rutile GeO2, Ta substitutional on Ge, most stable configuration of each charge state by DD-r²SCAN (remark: not checked against measurements) → lowest of the three principal elastic dipole components, charge +1, Fermi level pinned to the VBM (positive = lattice dilation) 11.5 eV, intermediate principal value of the elastic dipole tensor (positive = expansive) for charge state +1, Fermi level at the VBM 12.5 eV, most positive principal value of the elastic dipole tensor for charge state +1, Fermi level pinned at the VBM (positive for an expansive defect) 17.0 eV
alpha-Al2O3 [R-3c], Ge on Al's site next to La on Al's site, in its lowest form at each charge by r2SCAN (remark: the supercell may bias an open shell's anisotropy; not checked against measurements) → lowest of the three principal elastic dipole components, charge +2, Fermi level pinned to the VBM (positive = lattice dilation) 29.8 eV, intermediate principal value of the elastic dipole tensor (positive = expansive) for charge state +2, Fermi level at the VBM 31.7 eV, most positive principal value of the elastic dipole tensor for charge state +2, Fermi level pinned at the VBM (positive for an expansive defect) 34.2 eV
monoclinic ZrO2, Sc substitutional on Zr, most stable configuration of each charge state by HSE06 (remark: not checked against measurements) → lowest of the three principal elastic dipole components, charge -1, Fermi level pinned to the VBM (positive = lattice dilation) -2.5 eV, intermediate principal value of the elastic dipole tensor (positive = expansive) for charge state -1, Fermi level at the VBM -1.4 eV, most positive principal value of the elastic dipole tensor for charge state -1, Fermi level pinned at the VBM (positive for an expansive defect) 2.6 eV
beta-Ga2O3 [C2/m, #12], F-Ca pair (F_{O}–Ca_{Ga}), most stable configuration of each charge state by HSEsol (remark: the supercell may bias an open shell's anisotropy; not checked against measurements) → lowest of the three principal elastic dipole components, charge +1, Fermi level pinned to the VBM (positive = lattice dilation) 8.1 eV, intermediate principal value of the elastic dipole tensor (positive = expansive) for charge state +1, Fermi level at the VBM 13.2 eV, most positive principal value of the elastic dipole tensor for charge state +1, Fermi level pinned at the VBM (positive for an expansive defect) 16.9 eV